Q: What does G0W0@ωB97X-D3(BJ)//ωB97X-D3(BJ) give for gaseous Mo(NtBu)F (name: (tert-butylimido)fluoromolybdenum) (remark: not checked against measurements)?
A: The vertical ionization energy from occupied level 1 (counted from the HOMO, degenerate levels as one) is 8.1 eV, the vertical ionization energy from occupied level 2 (counted from the HOMO, degenerate levels as one) is 9.1 eV, the vertical ionization energy from occupied level 3 (counted from the HOMO, degenerate levels as one) is 10.2 eV, the vertical ionization energy from occupied level 4 (counted from the HOMO, degenerate levels as one) is 10.4 eV, the vertical ionization energy from occupied level 5 (counted from the HOMO, degenerate levels as one) is 12.3 eV and the vertical ionization energy from occupied level 6 (counted from the HOMO, degenerate levels as one) is 12.5 eV.

Q: What does G0W0@ωB97X-D3(BJ)//ωB97X-D3(BJ) give for gaseous Ta(OH)3 (name: trihydroxotantalum) (remark: not checked against measurements)?
A: The vertical ionization energy from occupied level 1 (counted from the HOMO, degenerate levels as one) is 6.0 eV, the vertical ionization energy from occupied level 2 (counted from the HOMO, degenerate levels as one) is 12.3 eV, the vertical ionization energy from occupied level 3 (counted from the HOMO, degenerate levels as one) is 12.9 eV, the vertical ionization energy from occupied level 4 (counted from the HOMO, degenerate levels as one) is 17.5 eV, the vertical ionization energy from occupied level 5 (counted from the HOMO, degenerate levels as one) is 18.3 eV and the vertical ionization energy from occupied level 6 (counted from the HOMO, degenerate levels as one) is 30.7 eV.

Task: estimate the G0W0@ωB97X-D3(BJ)//ωB97X-D3(BJ) result for gaseous IrS (name: iridium monosulfide) (remark: not checked against measurements).
Answer: vertical ionization energy from occupied level 1 (counted from the HOMO, degenerate levels as one) 8.5 eV, vertical ionization energy from occupied level 2 (counted from the HOMO, degenerate levels as one) 9.0 eV, vertical ionization energy from occupied level 3 (counted from the HOMO, degenerate levels as one) 9.2 eV, vertical ionization energy from occupied level 4 (counted from the HOMO, degenerate levels as one) 9.5 eV, vertical ionization energy from occupied level 5 (counted from the HOMO, degenerate levels as one) 10.2 eV and vertical ionization energy from occupied level 6 (counted from the HOMO, degenerate levels as one) 10.6 eV

Task: estimate the G0W0@ωB97X-D3(BJ)//ωB97X-D3(BJ) result for gaseous Mg(tBu)2 (name: bis(tert-butyl)magnesium).
Answer: vertical ionization energy from occupied level 1 (counted from the HOMO, degenerate levels as one) 7.6 eV

Task: estimate the G0W0@ωB97X-D3(BJ)//ωB97X-D3(BJ) result for gaseous SiCl2(OSiH3) (name: dichloro(siloxo)silicon) (remark: not checked against measurements).
Answer: vertical ionization energy from occupied level 1 (counted from the HOMO, degenerate levels as one) 9.2 eV, vertical ionization energy from occupied level 2 (counted from the HOMO, degenerate levels as one) 12.0 eV, vertical ionization energy from occupied level 3 (counted from the HOMO, degenerate levels as one) 12.3 eV, vertical ionization energy from occupied level 4 (counted from the HOMO, degenerate levels as one) 12.6 eV, vertical ionization energy from occupied level 5 (counted from the HOMO, degenerate levels as one) 12.9 eV and vertical ionization energy from occupied level 6 (counted from the HOMO, degenerate levels as one) 13.3 eV

Q: What does G0W0@ωB97X-D3(BJ)//ωB97X-D3(BJ) give for gaseous WCpH2 (name: (cyclopentadienyl)dihydridotungsten) (remark: not checked against measurements; a ground state's spin is unsure)?
A: The vertical ionization energy from occupied level 1 (counted from the HOMO, degenerate levels as one) is 7.3 eV, the vertical ionization energy from occupied level 2 (counted from the HOMO, degenerate levels as one) is 8.0 eV, the vertical ionization energy from occupied level 3 (counted from the HOMO, degenerate levels as one) is 8.5 eV, the vertical ionization energy from occupied level 4 (counted from the HOMO, degenerate levels as one) is 9.2 eV, the vertical ionization energy from occupied level 5 (counted from the HOMO, degenerate levels as one) is 9.4 eV and the vertical ionization energy from occupied level 6 (counted from the HOMO, degenerate levels as one) is 10.2 eV.

Q: What does G0W0@ωB97X-D3(BJ)//ωB97X-D3(BJ) give for gaseous SiFBr2 (name: dibromofluorosilyl radical) (remark: not checked against measurements)?
A: The vertical ionization energy from occupied level 1 (counted from the HOMO, degenerate levels as one) is 9.4 eV, the vertical ionization energy from occupied level 2 (counted from the HOMO, degenerate levels as one) is 11.2 eV, the vertical ionization energy from occupied level 3 (counted from the HOMO, degenerate levels as one) is 11.5 eV, the vertical ionization energy from occupied level 4 (counted from the HOMO, degenerate levels as one) is 12.0 eV, the vertical ionization energy from occupied level 5 (counted from the HOMO, degenerate levels as one) is 12.5 eV and the vertical ionization energy from occupied level 6 (counted from the HOMO, degenerate levels as one) is 13.1 eV.

Task: estimate the G0W0@ωB97X-D3(BJ)//ωB97X-D3(BJ) result for gaseous Ru(C2Me2)(CO)3 (name: (2-butyne)tricarbonylruthenium) (remark: not checked against measurements).
Answer: vertical ionization energy from occupied level 1 (counted from the HOMO, degenerate levels as one) 8.6 eV, vertical ionization energy from occupied level 2 (counted from the HOMO, degenerate levels as one) 8.8 eV, vertical ionization energy from occupied level 3 (counted from the HOMO, degenerate levels as one) 10.3 eV, vertical ionization energy from occupied level 4 (counted from the HOMO, degenerate levels as one) 10.3 eV, vertical ionization energy from occupied level 5 (counted from the HOMO, degenerate levels as one) 10.9 eV and vertical ionization energy from occupied level 6 (counted from the HOMO, degenerate levels as one) 14.5 eV

Task: estimate the G0W0@ωB97X-D3(BJ)//ωB97X-D3(BJ) result for gaseous SbHF (name: fluorohydridoantimony) (remark: not checked against measurements).
Answer: vertical ionization energy from occupied level 1 (counted from the HOMO, degenerate levels as one) 8.8 eV, vertical ionization energy from occupied level 2 (counted from the HOMO, degenerate levels as one) 10.9 eV, vertical ionization energy from occupied level 3 (counted from the HOMO, degenerate levels as one) 11.3 eV, vertical ionization energy from occupied level 4 (counted from the HOMO, degenerate levels as one) 14.2 eV, vertical ionization energy from occupied level 5 (counted from the HOMO, degenerate levels as one) 14.3 eV and vertical ionization energy from occupied level 6 (counted from the HOMO, degenerate levels as one) 14.7 eV

Task: estimate the G0W0@ωB97X-D3(BJ)//ωB97X-D3(BJ) result for gaseous SnCl2(NMe3) (name: dichloro(trimethylamine)tin).
Answer: vertical ionization energy from occupied level 1 (counted from the HOMO, degenerate levels as one) 8.9 eV

Task: estimate the G0W0@ωB97X-D3(BJ)//ωB97X-D3(BJ) result for gaseous B(OiPr)3 (name: triisopropoxyborane).
Answer: vertical ionization energy from occupied level 1 (counted from the HOMO, degenerate levels as one) 10.3 eV, vertical ionization energy from occupied level 2 (counted from the HOMO, degenerate levels as one) 11.3 eV, vertical ionization energy from occupied level 3 (counted from the HOMO, degenerate levels as one) 11.7 eV, vertical ionization energy from occupied level 4 (counted from the HOMO, degenerate levels as one) 11.7 eV, vertical ionization energy from occupied level 5 (counted from the HOMO, degenerate levels as one) 12.7 eV and vertical ionization energy from occupied level 6 (counted from the HOMO, degenerate levels as one) 12.8 eV

Q: What does G0W0@ωB97X-D3(BJ)//ωB97X-D3(BJ) give for gaseous Nb(NtBu)(NEt2) (name: (tert-butylimido)(diethylamido)niobium) (remark: not checked against measurements; a ground state's spin is unsure)?
A: The vertical ionization energy from occupied level 1 (counted from the HOMO, degenerate levels as one) is 6.4 eV, the vertical ionization energy from occupied level 2 (counted from the HOMO, degenerate levels as one) is 6.5 eV, the vertical ionization energy from occupied level 3 (counted from the HOMO, degenerate levels as one) is 8.1 eV, the vertical ionization energy from occupied level 4 (counted from the HOMO, degenerate levels as one) is 8.8 eV, the vertical ionization energy from occupied level 5 (counted from the HOMO, degenerate levels as one) is 10.8 eV and the vertical ionization energy from occupied level 6 (counted from the HOMO, degenerate levels as one) is 10.9 eV.